First-principles data

α-cristobalite SiO2(101) surface with 4.9 single silanol groups per nm², band of the bend of OH bonded to Al and Si (mixed with the rock of CH3 bonded to Al; the lower in wavenumber of 2 such; one mode per cell) at the reacting site after the step O-SiMe3* + AlMe3 → O-AlMe2* + SiMe4 (earlier: SiMe3(NMe2) binds at O-H and loses NMe2 as HNMe2), 1.6 nm² cell by r2SCAN+rVV10 (remark: the product may have lower forms; less sure, as it couples to atoms that were held) → assigned motion's contribution to the vibrational band 62 %
4H-carborundum, Pt_Si center, 4H polytype, charge +1, spin 1/2, on the hexagonal site of Si, about Cs symmetry, nucleus: Pt with 4 C at 2.01 to 2.07 Å, part of the defect and with the most spin by DFT-HSE06 → net spin within the atom's Voronoi cell 0.301 electrons, Ns↑ − Ns↓ in the atom's PAW sphere -0.002 electrons, p-projected spin magnetization within the atom's PAW sphere 0.030 electrons, Nd↑ − Nd↓ in the atom's PAW sphere 0.190 electrons
the aqueous cleavage of the Sc-N bond of ScCl2(H2O)-NHSc(OH)2(H2O) (a cluster model of ScN) by H2O2 (keeping its O-O bond), 3 further explicit waters, etchant at 1 mol/L, a path on which the metal first binds the new group by r2SCAN-D4/SMD//B3LYP-D4 (remark: this method missed its lab check; rough, as its top isn't a saddle; the metal has fewer neighbors than in many solids, so may react far more easily than its film; the metal may hold too few waters; ωB97M-V's barriers on metals are below measured ones; forms with a further bridge, which can be much lower, were left out) → maximum Gibbs energy rise from the reactants or any minimum to a later transition state at 25 °C 53.3 kJ mol⁻¹, log10 k (Eyring, per bond, k in s⁻¹, 25 °C, 1 M etchant) 3.5
CO adsorbed on hydroxylated monoclinic ZrO2(-111), with 2.3 terminal OH, 2.3 bridging OH and 2.3 H2O per nm², coverage 0.75 per nm², intact by RPBE-D3//r2SCAN+rVV10 (remark: not checked against measurements) → adsorption energy E_ads (negative = exothermic) -0.31 eV
Cu(acac)2* -> Cu(acac)* + acac* on θ-CuAl2(001) (Al-terminated), C2H5 precoverage 5.5 per nm², 1.83 nm² cell, acac: acetylacetonate by rev-vdW-DF2 (remark: this method missed its lab check on clean surfaces' barriers; the surface itself rearranges; the layer rearranges into a higher form than its reference, and a lower one may exist; an adsorbed state may be short-lived; it may split as it lands) → activation barrier relative to the adsorbed reactant 0.07 eV
onefold-coordinated O atom bonded to a single Si near the interface of amorphous SiO2 on monolayer MoS2, 0.5 Å into the amorphous SiO2 from interface 1 by TASK (remark: one site in one model; a metastable level in HSE06; includes a wider rearrangement of the stack; the same calculation in HSE06 missed its lab check) → CTL (+1/0) referenced to the VBM of single-layer MoS2 0.62 eV, CTL (0/-1) referenced to the VBM of single-layer MoS2 0.30 eV
TiSi(210) slab with one Ge atom substituted at the Si site 5.0 Å below its Si/Ti-terminated surface, axes b < c < a by r2SCAN+rVV10 on rescaled rev-vdW-DF2 geometries (remark: the same calculation in rev-vdW-DF2 missed its lab check on pure metals) → E_f(Ge_Si) with respect to solid Ge and Si 0.35 eV
Ga2O3 in the amorphous state, O atom (bonded to 3 Ga; 2.69 Å from the defect) at interstitial H (charge -1; as H on metal; nearest metals Ga at 1.5 Å, Ga at 2.5 Å, Ga at 2.8 Å, Ga at 3.2 Å and Ga at 3.4 Å) by LAK on r2SCAN geometries (remark: such values missed their lab check; a learned potential made the glass; usually not the lowest form at this charge) → ¹⁷O quadrupolar coupling constant C_Q 4.84 MHz
the reaction Co(CO)3(NO)* → Co(CO)2(NO)* + CO* on Co/Si-terminated CoSi(100) precovered with 3.4 CO per nm², 1.17 nm² cell by harmonic transition-state theory on optB88-vdW//rev-vdW-DF2 (remark: the same calculation in rev-vdW-DF2 missed its lab check on clean surfaces' barriers; an adsorbed state may be short-lived; it may split as it lands; no saddle, as the path falls straight to the products; may be too fast, as any rise to the separated fragments isn't counted; further bonds break past the saddle) → log10 k_fwd (s⁻¹) at 200 °C 12.2, log10 k_fwd (s⁻¹) at 300 °C 12.2, log10 k_fwd (s⁻¹) at 400 °C 12.3
conversion of adsorbed AlI3 and adsorbed NiCl2 into adsorbed AlClI3 and adsorbed NiCl on Al-terminated NiAl(100) by harmonic transition-state theory on rev-vdW-DF2 (remark: this method missed its lab check on barriers; an adsorbate has partly split; close to its periodic image, so may depend on the cell's size; further bonds break past the saddle) → log10 kb (s⁻¹ per site, unit coverages) at 300 °C 5.9
F-43m GaAs containing 6.9×10²⁰ cm⁻³ of Hg_Ga defects (3.12% of Ga sites), periodic array of neutral dopants, at the undoped r2SCAN lattice, no spin-orbit coupling by LAK on r2SCAN geometries (remark: not checked against measurements) → host-core-aligned shift of the valence band maximum (VBM) with doping 0.172 eV, spectral weight PKm(k) of the valence band edge state 86 %, atom-projected weight of Hg at the valence band edge EV 5.6 %, energy shift of the bottom of the conduction band on doping, with the cores of the host atoms lined up 0.035 eV, unfolded spectral weight of the conduction band minimum 95 %, Hg contribution to the conduction band minimum 0.4 %
single Zr-for-Pd substitution in the uppermost atomic plane of Pd(100) by r2SCAN+rVV10 on rescaled rev-vdW-DF2 geometries (remark: the same calculation in rev-vdW-DF2 missed its lab check on pure metals) → E_f(Zr_Pd) with respect to solid Zr and Pd -3.46 eV, energy of segregation from the corresponding site 3.9 Å deep to this site (negative if favorable) 0.65 eV
T-phase (P42/nmc) Hf0.5Zr0.5O2 (001) film with 2 layers of metal ions and vacuum on both sides, indexed on a 3.6 × 3.6 × 5.2 Å cell, Hf and Zr in alternate planes, with 2 H2O taken up on each face per 26 Å² cell by r2SCAN+rVV10 (remark: not checked against measurements; it may have no barrier to the lower form; sensitive to the arrangement of H; only metastable) → average bond length d of H2O with 2 cation neighbors on the lower-vacuum-level side 2.38 Å, ⟨q_Bader⟩ for H2O coordinated by 2 cations on the lower-E_vac surface 0.00 e
unsaturated Si bond on an Si atom bonded to one Ge, one O and one Si near the interface of HfO2/SiO2 on Si0.5Ge0.5(001) with the in-plane lattice constant of Si, 0.4 Å into the Si0.5Ge0.5 from interface 4, the lower (001) face of Si0.5Ge0.5 against SiO2, total charge 0, reaction: among the atoms of Si• + HF, a step that breaks Hf-F and forms Si-F by DFT-r2SCAN (remark: one path at one site in one model; a more direct path may be much lower; not checked against measurements) → ΔETS vs. DB⁰ + HF(g) -0.36 eV
Ga3AlP4 (space group P-43m), Au_Al center, an ordered alloy, in the growth that favours it most, with chemical potentials relative to the elements of 0 eV for Au and -1.18 eV for Al by r2SCAN with HSE06 band edges (remark: not checked against measurements) → formation energy in the +2 charge state with the Fermi level at the valence band maximum 1.92 eV, formation energy in the +1 charge state with the Fermi level at the valence band maximum 1.54 eV, formation energy in the 0 charge state with the Fermi level at the valence band maximum 1.85 eV, formation energy in the -1 charge state with the Fermi level at the valence band maximum 2.71 eV, formation energy in the -2 charge state with the Fermi level at the valence band maximum 3.94 eV, defect formation energy at mid-gap 1.57 eV
beta-trisilicon tetranitride, nearest-neighbor Hf_Si–Si_N pair, charge 0, spin 1/2, on the N site with 3 Si at a mean 1.74 Å, about C1 symmetry, nucleus: Si with 4 N at 1.71 to 1.73 Å, 5.14 Å from the atom with the most spin by PBEsol on HSE06 geometries (remark: the isotropic part lacks core polarization) → isotropic ²⁹Si hyperfine parameter A_iso -11.3 MHz, ²⁹Si dipolar hyperfine coupling T (A∥ = a_iso + 2T) -0.81 MHz
Os2Al3 (space group I4/mmm), suspended 1.34 nm diameter [100]-oriented nanowire, 32 atoms per repeat, as Al19Os13 by DFT-r2SCAN (remark: not checked against measurements; magnetic here, unlike the bulk, perhaps spuriously) → per-atom excess energy E_exc vs. bulk (0 K, extra atoms vs. Os metal) 0.663 eV atom⁻¹, 0 K surface excess energy per nominal area with a metallic Os reservoir for off-stoichiometric atoms 2.60 J/m²
amorphous In-Ga-Zn oxide (In:Ga:Zn = 2:1:3), O atom (bonded to 1 In and 2 Ga at 1.80 to 2.09 Å), defect-free, quenched sample 6 by HSE06 on r2SCAN geometries (remark: such values missed their lab check; a learned potential made the glass) → ¹⁷O quadrupolar coupling constant C_Q 5.18 MHz
self-trapped holes (a peroxide at charge +2) in amorphous Ga-Zn oxide (Ga:Zn = 1:2), Fermi level at the conduction band minimum, against the perfect film by DFT-HSE06 (remark: a learned potential made the glass; not checked against measurements, and a related check on crystals missed) → site standard deviation of E_f(q = +2) at EF = VBM 0.54 eV
intermediate in the aqueous cleavage of the Si-N bond of Si(OSi(OH)3)(OH)2-NHSiH3 (a cluster model of nitride with silica on it) by H2F3⁻, 3 further explicit waters, etchant at 1 mol/L, associative path; at this point: adduct by B3LYP-D4/C-PCM → Si-N bond distance (bond to the leaving group) 1.985 Å, Si-F bond length (entering group) 1.710 Å, ∠(new bond, bond to LG) 178 °
acid hydrolysis of the Si–C bond in Si(OH)3-CH2Si(OH)3 (a cluster model of SiC or SiCO) by H3O⁺ in aqueous solution, 3 further explicit waters, etchant at 1 mol/L, dissociative path by B3LYP-D4/C-PCM (remark: this method missed its lab check; probably too high, as the hydronium must stay beside the bond) → Gibbs energy change at 25 °C on going from the structure at the foot of the ωB97M-V barrier to the one at its top 158.6 kJ mol⁻¹
a Ge vacancy near the interface of pseudomorphic Ge on Si(001), 2.2 Å into the Ge from interface 1, at a site bonded to 4 Ge by TASK (remark: one site in one model; the same calculation in HSE06 missed its lab check) → Hubbard U of the defect level, U_eff, with q = -1 as the middle charge state 0.31 eV
Cp-covered Ni2Al3(10-11) surface terminated by Al, 1.21 nm² cell by optB88-vdW//rev-vdW-DF2 (remark: not checked against measurements; a forced packing, past saturation) → average formation energy per adsorbed species at 5.8 per square nanometre, relative to CH4 and H2 in the gas phase 5.88 eV
amorphous InGaZnO4 with a surface OH density of 6.9 nm⁻², N atom (in C10H31N5Ta; bonded to 2 C and Ta, and to Ga of the surface) of reacted Ta(NMe2)5 (turned into C10H31N5Ta (with H from the slab, on Ga and O)), coverage 0.86 per nm² by HSE06 ΔSCF on r2SCAN+rVV10 geometries (remark: not checked against measurements; one small patch, and a learned potential made the glass; the surface is metastable, as it has a lower form; other products may be lower) → N 1s BE shift, ref. N bonded to 2 C and Ta in gaseous Ta(NMe2)5, averaged over 5 such atoms 0.60 eV
hydroxylated α-Al2O3(1-102), with 4.1 terminal OH and 4.1 bridging OH per nm², after replacing 5.8 OH per nm² by Br, removal of one surface atom as AlBr3(g), 1.22 nm² cell by rev-vdW-DF2//r2SCAN+rVV10 (remark: not checked against measurements; a rebuilt layer, which a real surface needn't reach; an upper bound; the starting surface has a lower form) → lowest removal energy found among the sites, with any ligands supplied by the surface 4.00 eV
gas-phase dissociative electron attachment e⁻ + SeMe(NiPr2) → SeMe + NiPr2⁻ by CCSD(T)//ωB97X-D3(BJ) (remark: not checked against measurements) → reaction threshold energy from thermochemistry at 0 K 1.20 eV
bare RuAl(110), ordered monolayer of the amine C12H27N (R-NH2 → RNH2*, R = dodecyl), 3.19 molecules per nm², 2 per cell by rev-vdW-DF2 (remark: not checked against measurements; r2SCAN+rVV10's magnetism here may be an artefact) → ΔE_rxn per molecule (vs uncoated surface + gas, negative if favourable) -2.05 eV, area-normalised energy of reaction between the uncoated substrate and the vapour (negative when exothermic) -6.5 eV/nm², Φ_bare 4.97 eV
Mo((CH3)3CN)2(N(CH3)2)2 adsorbed on Si-terminated tetragonal MoSi2(112) precovered with 1.8 (CH3)3CN per nm², 1.65 nm² cell by r2SCAN+rVV10//rev-vdW-DF2 (remark: the same calculation in rev-vdW-DF2 missed its lab check on clean surfaces; the surface itself rearranges) → E_ads (negative if bound) -2.16 eV, adsorption energy penalty vs. the clean surface (positive = weaker binding) 1.31 eV
uncharged 180° domain wall in an SnS-type monolayer of Sn2STe (Sn and S above, Sn and Te below), started on a row with an upper metal, two walls per 10 cells by DFT-PBEsol (remark: not checked against measurements; the wall may be at a saddle, and functionals differ widely) → domain wall energy (negative if stripe domains are favored) 31.53 meV/Å, DW thickness via the steepest gradient between neighbouring rows 7.3 Å, peak polar displacement between the walls normalised to that of the uniformly polarised layer 1.05
aqueous cleavage of the Si-O bond of Si(OH)-O at a bridgehead of the cage Si(OSiH2O)3SiH (a cluster model of SiO2) by water (helped by H3PO4), 3 further explicit waters, etchant at 1 mol/L, associative path by r2SCAN-D4/SMD//B3LYP-D4 (remark: this method missed its lab check) → Gibbs free energy of association of the separated reactants into the reactant complex at 25 °C 16.8 kJ mol⁻¹, Gibbs free energy of the first transition state (Si-O bond formation and H transfer) relative to the separated reactants at 25 °C 75.0 kJ mol⁻¹, ΔG of the adduct intermediate with respect to the separate reactants at 25 °C 75.1 kJ mol⁻¹, G(TS2) − G(separated reactants) for Si–O bond breaking with H transfer at 25 °C 74.2 kJ mol⁻¹, free energy of the product complex with respect to the isolated reactants at 25 °C 18.0 kJ mol⁻¹
wurtzite AlN (space group P63mc), Cr on Al's site, charge +1, spin 1, about C3v symmetry, nucleus: N with 1 Cr at 1.89 Å and 3 Al at 1.93 Å, 1.89 Å from the atom with the most spin by DFT-HSE06 → p-projected spin magnetization within the atom's PAW sphere -0.017 electrons
clean (110) surface of GaAs, Mg atom (bonded to 7 C, and to As of the surface) of intact adsorbed MgCp2, coverage 0.74 per nm² by r2SCAN ΔSCF on r2SCAN+rVV10 geometries (remark: not checked against measurements; partly dissociated, with a bond stretched by over 18%) → Mg 2p3/2 XPS shift relative to Mg bonded to 10 C in magnesocene vapor -1.03 eV, initial-state part of the Mg 2p3/2 shift (relative to Mg bonded to 10 C in gaseous MgCp2) 0.86 eV, final-state (screening) part of the Mg 2p3/2 shift (relative to Mg bonded to 10 C in gaseous MgCp2) -1.89 eV